First-principles data

Q: What does PBEsol give for the band of the Si-O stretch of O bonded to In and Si (one mode per cell) at the reacting site before the step In-O-H* + HfCl4 → In-O-HfCl3* + HCl (earlier: InMe3 binds at O-H and loses Me as CH4, then H2O replaces the grafted group's Me with OH, releasing CH4 (twice)) on (101)-oriented alpha-cristobalite SiO₂ with 4.9 Q3 Si-OH surface sites per nm² (1.6 nm² cell) (remark: not checked against measurements; rough, from few k-points)?
A: The infrared intensity (per cell, summed over both in-plane directions) is 51 km/mol.

Q: What does r²SCAN+rVV10 give for the band of the Si-Si stretch of SiH3 bonded to Si (mixed with the motion of the slab's own bonds; one mode per cell) at the reacting site after the step SiH3Cl(g) → SiH3* + Cl* (at the two atoms of one dimer (bare Si and bare Si)) on Si(001)-2×1 with adsorbed H on all spectator sites (2.4 nm² cell) (remark: not checked against measurements; the product may have lower forms)?
A: The infrared intensity (per cell, field normal to the surface) is 0.0 km/mol.

Task: estimate the rev-vdW-DF2 result for the band of the P-P stretch of PH2 bonded to P (one mode per cell) at the reacting site after the step PH3(g) + H* → PH2* + H2(g) (at a surface P atom; with one H on each dimer) on In₀.₅Ga₀.₅P(001)(2×2)-H (1.3 nm² cell) (remark: not checked against measurements; the product may have lower forms).
Answer: infrared intensity (per cell, field normal to the surface) 0.1 km/mol

Task: estimate the PBEsol result for the band of the antisymmetric Si-C stretch of CH3 bonded to Si (mixed with the antisymmetric Si-N stretch of N bonded to three Si; the higher in wavenumber of 2 such; one mode per cell) at the reacting site after the step N-H* + SiMe3(NMe2) → N-SiMe3* + HNMe2 on amorphous Si₃N₄ slab bearing 4.3 NH₂ and 4.3 NH per square nanometer of surface (1.2 nm² cell) (remark: not checked against measurements; one small patch, and a learned potential made the glass; the product may have lower forms; less sure, as it couples to atoms that were held).
Answer: infrared intensity (per cell, field normal to the surface) 0.3 km/mol

Q: What does r²SCAN+rVV10 give for the band of the symmetric Si-Cl stretch of Cl bonded to Si (mixed with the motion of the slab's own bonds; one mode per cell) at the reacting site after the step O-H* + SiCl4 → O-SiCl3* + HCl on hydroxylated α-Al₂O₃(0001) slab bearing 15.3 bridging OH per square nanometer of surface (1.4 nm² cell) (remark: not checked against measurements; the product may have lower forms; less sure, as it couples to atoms that were held)?
A: The infrared intensity (per cell, field normal to the surface) is 31 km/mol.

Task: estimate the r²SCAN+rVV10 result for the band of the C-H stretch of CH3 bonded to N (the 3rd highest in wavenumber of 3 such; one mode per cell) at the reacting site before the step NMe2* + H* → HNMe2 (earlier: HNMe2 dissociates at a bond to H) on bare Ir(111) (1.0 nm² cell) (remark: not checked against measurements).
Answer: infrared intensity (per cell, field normal to the surface) 4.2 km/mol

Task: estimate the PBEsol result for the band of the skeletal bend at N bonded to two C and Ge (mixed with the Ge-N stretch of N bonded to two C and Ge; skeletal bend at Ge bonded to three Ge and N; one mode per cell) at the reacting site after the step Hf(NMe2)4 → Hf(NMe2)3* + NMe2* on Ge(100)-p(2×2) (clean, buckled dimers) (1.3 nm² cell) (remark: not checked against measurements; another conformer than in r2SCAN+rVV10; the product may have lower forms; rough, from few k-points).
Answer: infrared intensity (per cell, summed over both in-plane directions) 23 km/mol

Q: What does r²SCAN+rVV10 give for the band of the Ru-O stretch of O bonded to Ru (one mode per cell) at the reacting site after the step RuO4 → RuO3* + O* on uncovered (111) face of copper (0.9 nm² cell) (remark: not checked against measurements; the product may have lower forms)?
A: The infrared intensity (per cell, field normal to the surface) is 120 km/mol.

Task: estimate the r²SCAN+rVV10 result for the band of the torsion of OH bonded to Ti (mixed with the bend of OH bonded to Ti; the higher in wavenumber of 2 such; one mode per cell) on hydroxylated anatase TiO₂(001) at a terminal-OH coverage of 4.7 per square nanometre (1.3 nm² cell) (remark: not checked against measurements; the real surface's full reconstruction is left out).
Answer: infrared intensity (per cell, field normal to the surface) 0.0 km/mol

Task: estimate the rev-vdW-DF2 result for the band of the O-H stretch of OH bonded to Ga (5 modes per cell) at the reacting site before the step O-H* + MoO2Cl2 → O-MoO2Cl* + HCl on GaAs(110) slab with a single H adsorbed on every top-layer As and a single OH on every top-layer Ga (1.4 nm² cell) (remark: not checked against measurements).
Answer: infrared intensity (per cell, field normal to the surface) 44 km/mol

Q: What does r²SCAN+rVV10 give for the band of the rock of CH2 bonded to C and Ga (3 modes per cell) at the reacting site after the step O-H* + GaEt3 → O-GaEt2* + C2H6 on hydroxylated monoclinic HfO2(-111), with 2.3 terminal OH and 2.3 bridging OH per nm² (1.3 nm² cell) (remark: not checked against measurements; the product may have lower forms)?
A: The infrared intensity (per cell, field normal to the surface) is 130 km/mol.

Task: estimate the rev-vdW-DF2 result for the band of the Hf-Cl stretch of Cl bonded to Hf (mixed with the Zn-S stretch of SH bonded to Hf and Zn; one mode per cell) at the reacting site after the step S-H* + HfCl4 → S-HfCl3* + HCl on ZB ZnS(110) at a coverage of 1 H₂S per top-layer Zn (2/3 as H₂S*, 1/3 as SH* + H*) (1.2 nm² cell) (remark: not checked against measurements; the product may have lower forms).
Answer: infrared intensity (per cell, field normal to the surface) 1.5 km/mol

Task: estimate the PBEsol result for the band of the Si-H stretch of SiH2 bonded to two O (the lower in wavenumber of 2 such; one mode per cell) at the reacting site after the step O-H* + O-SiH3* → (O)2SiH2* + H2 (earlier: SiH3(NiPr2) binds at O-H and loses NiPr2 as HNiPr2) on OH-terminated amorphous InGaZnO₄ (6.9 OH nm⁻²) (1.2 nm² cell) (remark: not checked against measurements; one small patch, and a learned potential made the glass; the product may have lower forms; rough, from few k-points).
Answer: infrared intensity (per cell, summed over both in-plane directions) 360 km/mol

Q: What does PBEsol give for the band of the antisymmetric Mo-O stretch of O bonded to Mo (mixed with the Si-O stretch of O bonded to Mo and Si; one mode per cell) at the reacting site after the step O-H* + MoO2Cl2 → O-MoO2Cl* + HCl on 4H-SiC(0001) passivated with one OH group per surface silicon (1.0 nm² cell) (remark: not checked against measurements; an idealized termination; the product may have lower forms)?
A: The infrared intensity (per cell, field normal to the surface) is 85 km/mol.

Q: What does PBEsol give for the band of the skeletal bend at C bonded to O, two Ru and W (mixed with the skeletal bend at C bonded to O and W; skeletal bend at W bonded to five C and four Ru; the highest in wavenumber of 3 such; one mode per cell) at the reacting site before the step W(CO)5* → W(CO)4* + CO* (earlier: W(CO)6 dissociates at its bond to CO) on uncovered (0001) face of ruthenium (1.0 nm² cell) (remark: not checked against measurements)?
A: The infrared intensity (per cell, field normal to the surface) is 23 km/mol.